{"compound": "OH/NH-terminated β-Si3N4(0001) (6.0 OH/nm², 6.0 NH/nm²)", "system": "etch step (*N)2(*NH)SiF + H2O(g) → (*N)(*NH)SiF(OH) + *NH (H2O breaking the Si-N back bond (to *N)), 1.50 nm² surface cell", "method": "r2SCAN+rVV10", "remark": "the saddle covers only a later part of the step; the saddle may be that of another motion; the surface is metastable, as it has a lower form", "zero-point correction to the activation barrier (from the adsorbed state) [eV]": -0.02, "zero-point correction to the transition-state energy (relative to the separated reactants) [eV]": 0.07}
{"compound": "Si(001)-(2×1)-Cl surface", "system": "reaction SiH2(g) + Cl* → SiH2Cl* (insertion in a surface bond) at a surface Ge atom next to Ge, 2.36 nm² surface cell", "method": "r2SCAN+rVV10", "zero-point correction to the activation barrier (from the adsorbed state) [eV]": 0.00}
{"compound": "amorphous Al2O3 with an OH coverage of 7.2 nm⁻²", "system": "etch step *Al + *OH + HF(g) + H2O(g) → *Al-F + H2O(g) + H2O(g) (HF turning OH into H2O, with H2O as the proton's relay), 1.11 nm² surface cell", "method": "r2SCAN+rVV10", "remark": "one patch of a glass that a learned potential made; the surface is metastable, as it has a lower form", "zero-point correction to the activation barrier (from the adsorbed state) [eV]": 0.03, "zero-point correction to the transition-state energy (relative to the separated reactants) [eV]": 0.22, "zero-point correction to the co-adsorption energy of both molecules before reaction [eV]": 0.19, "zero-point correction to the reaction energy (from the separated reactants to the separated products) [eV]": 0.02}
{"compound": "HfF4(100) with one added HfF4 unit", "system": "ligand transfer F* + SiCl4 → Cl* + SiFCl3, which hands Cl to the added Hf atom (originally bonded to 6 F), 1.52 nm² cell", "method": "r2SCAN+rVV10", "zero-point correction to the activation barrier (from the adsorbed state) [eV]": 0.00, "zero-point correction to the transition-state energy (relative to the separated reactants) [eV]": 0.03, "zero-point correction to the adsorption energy before reaction [eV]": 0.02, "zero-point correction to the reaction energy (from the separated reactants to the separated products) [eV]": 0.02}
{"compound": "Si(110) surface with each topmost Si atom bonded to one H atom", "system": "etch step (*Si)(*SiH)2SiF + HF(g) + NH3(g) → (*Si)(*SiH)SiF2 + *SiH2 + NH3(g) (HF breaking the Si-Si chain bond, with NH3 as the proton's relay), 1.25 nm² surface cell", "method": "r2SCAN+rVV10", "zero-point correction to the activation barrier (from the adsorbed state) [eV]": -0.11, "zero-point correction to the transition-state energy (relative to the separated reactants) [eV]": 0.05, "zero-point correction to the co-adsorption energy of both molecules before reaction [eV]": 0.16, "zero-point correction to the reaction energy (from the separated reactants to the separated products) [eV]": 0.04}
{"compound": "hydroxylated (101) surface of α-cristobalite SiO2, 4.9 OH nm⁻², all single silanols", "system": "reaction O-SiH2(NEt2)* + H2O + H2O → O-SiH2(OH)* + HNEt2 + H2O (co-reactant's ligand exchange; following O-H* + SiH2(NEt2)2 → O-SiH2(NEt2)* + HNEt2; the grafted Si is bonded to one O of the surface), 1.63 nm² surface cell", "method": "r2SCAN+rVV10", "zero-point correction to the activation barrier (from the adsorbed state) [eV]": -0.08, "zero-point correction to the transition-state energy (relative to the separated reactants) [eV]": 0.13, "zero-point correction to the co-adsorption energy of both molecules before reaction [eV]": 0.21, "zero-point correction to the reaction energy (from the separated reactants to the separated products) [eV]": 0.10}
{"compound": "InP(110) surface without adsorbates", "system": "reaction Be (adatom) + In (top layer) → Be (top layer) + In (adatom) (an adatom's exchange into the top layer), 1.47 nm² surface cell", "method": "r2SCAN+rVV10", "zero-point correction to the activation barrier [eV]": -0.02, "zero-point correction to the reaction energy [eV]": 0.00}
{"compound": "clean (111) surface of Ir", "system": "reaction N2H4 → NHNH2* + H* (dissociative adsorption), 1.02 nm² surface cell", "method": "r2SCAN+rVV10", "zero-point correction to the activation barrier (from the adsorbed state) [eV]": -0.21, "zero-point correction to the transition-state energy (relative to the separated reactants) [eV]": -0.11, "zero-point correction to the adsorption energy before reaction [eV]": 0.10, "zero-point correction to the reaction energy (from the separated reactants to the product) [eV]": -0.05}
{"compound": "clean Al(111) slab", "system": "etch step CCl4(g) → CCl3 (near the surface, with no covalent bond to it) + Cl (on 1 Al) (CCl4 breaking its C-Cl bond), 1.10 nm² surface cell", "method": "r2SCAN+rVV10", "zero-point correction to the activation barrier (from the adsorbed state) [eV]": -0.03, "zero-point correction to the transition-state energy (relative to the separated reactants) [eV]": -0.02, "zero-point correction to the adsorption energy before reaction [eV]": 0}
{"compound": "2×1-reconstructed Si(001), otherwise H-terminated", "system": "reaction Si2H6(g) → SiH3* + SiH3* (dissociative adsorption; SiH3 goes to the Si atom and SiH3 to the Sn atom) at the two atoms of one dimer (bare Si and bare Sn), 2.36 nm² surface cell", "method": "r2SCAN+rVV10", "zero-point correction to the activation barrier (from the adsorbed state) [eV]": 0.01, "zero-point correction to the transition-state energy (relative to the separated reactants) [eV]": 0.04, "zero-point correction to the adsorption energy before reaction [eV]": 0.03}
{"compound": "(10-10)-oriented AlN with one Al–NH2 bond per surface Al and one N–H bond per surface N", "system": "etch step *Al + *NH2 + HF(g) + HF(g) → *Al-F + HF(g) + NH3(g) (HF turning NH2 into NH3, with a second HF as the proton's relay), 0.93 nm² surface cell", "method": "r2SCAN+rVV10", "remark": "the saddle covers only a later part of the step", "zero-point correction to the activation barrier (from the start of the path) [eV]": 0.02, "zero-point correction to the transition-state energy (relative to the separated reactants) [eV]": 0.23}
{"compound": "bare m-WO3(001) surface", "system": "ligand transfer O* + SF4 → O-SF3* + F*, which hands F to a top W atom (originally bonded to 5 O), 1.08 nm² surface cell", "method": "r2SCAN+rVV10", "zero-point correction to the activation barrier (from the adsorbed state) [eV]": -0.03, "zero-point correction to the transition-state energy (relative to the separated reactants) [eV]": 0.01, "zero-point correction to the adsorption energy before reaction [eV]": 0.04, "zero-point correction to the reaction energy (from the separated reactants to the product) [eV]": 0.03}
{"compound": "(01-12) face of α-AlF3 after addition of one AlF3 formula unit", "system": "ligand transfer F* + HCOOH → HCOO* + HF, which hands HCOO to the added Al atom (originally bonded to 5 F), 1.92 nm² surface cell", "method": "r2SCAN+rVV10", "zero-point correction to the activation barrier (from the adsorbed state) [eV]": -0.08, "zero-point correction to the transition-state energy (relative to the separated reactants) [eV]": 0.01, "zero-point correction to the adsorption energy before reaction [eV]": 0.08}
{"compound": "otherwise bare Si0.75Ge0.25(001)-2×1 surface, biaxially strained by −1.0% to match the in-plane lattice of Si", "system": "reaction Cl* + H* → HCl(g) (recombinative desorption) at neighbouring atoms of two dimers in one row (Ge-Cl and Ge-H), 2.36 nm² surface cell", "method": "r2SCAN+rVV10", "remark": "one random arrangement of the alloy; the saddle may be that of another motion", "zero-point correction to the activation barrier [eV]": -0.03}
{"compound": "strained H/GaN(0001) (ε∥ = +3.0%, H-covered away from the active site)", "system": "reaction CH3* + H* → CH4(g) (recombinative desorption) at two neighbouring top atoms (Ga-CH3 and Ga-H), θ(H) = 3/4, in-plane cell area 1.11 nm²", "method": "r2SCAN+rVV10", "zero-point correction to the activation barrier [eV]": -0.08, "zero-point correction to the reaction energy (to the separated products) [eV]": 0.01}
{"compound": "clean Ge(001)-2×1", "system": "reaction Al (adatom) + Ge (top layer) → Al (top layer) + Ge (adatom) (an adatom's exchange into the top layer), 2.56 nm² cell", "method": "r2SCAN+rVV10", "zero-point correction to the activation barrier [eV]": -0.01, "zero-point correction to the reaction energy [eV]": 0.00}
{"compound": "(100) germanium with a 2×1 dimer reconstruction and every dimer atom singly H-terminated", "system": "etch step (*Ge)2(*GeH)GeF + H2O(g) → (*Ge)(*GeH)GeF(OH) + *GeH (H2O breaking the Ge-Ge back bond), 1.28 nm² surface cell", "method": "r2SCAN+rVV10", "zero-point correction to the activation barrier (from the adsorbed state) [eV]": -0.12, "zero-point correction to the transition-state energy (relative to the separated reactants) [eV]": -0.07, "zero-point correction to the adsorption energy before reaction [eV]": 0.06, "zero-point correction to the reaction energy (from the separated reactants to the product) [eV]": -0.01}
{"compound": "hydroxylated monoclinic HfO2(001), with 7.6 bridging OH per nm²", "system": "reaction O-H* + Sn(NMe2)4 → O-Sn(NMe2)3* + HNMe2 (first ligand exchange), 1.06 nm² cell", "method": "r2SCAN+rVV10", "remark": "crowded by its periodic images", "zero-point correction to the activation barrier (from the adsorbed state) [eV]": -0.05, "zero-point correction to the transition-state energy (relative to the separated reactants) [eV]": -0.05}
{"compound": "hydroxylated (001) surface of anatase TiO2, bearing 4.7 terminal OH groups per square nanometre", "system": "reaction O-H* + InMe3 → O-InMe2* + CH4 (first ligand exchange), 1.28 nm² surface cell", "method": "r2SCAN+rVV10", "zero-point correction to the activation barrier (from the adsorbed state) [eV]": -0.09, "zero-point correction to the transition-state energy (relative to the separated reactants) [eV]": -0.04, "zero-point correction to the adsorption energy before reaction [eV]": 0.06}
{"compound": "clean (110) surface of Mo", "system": "reaction MoF6 → MoF5* + F* (dissociative adsorption), 1.12 nm² surface cell", "method": "r2SCAN+rVV10", "remark": "a structure isn't fully relaxed; other bonds change too; the path was followed in a higher electronic state; the saddle covers only a later part of the step", "zero-point correction to the activation barrier (from the start of the path) [eV]": 0.02}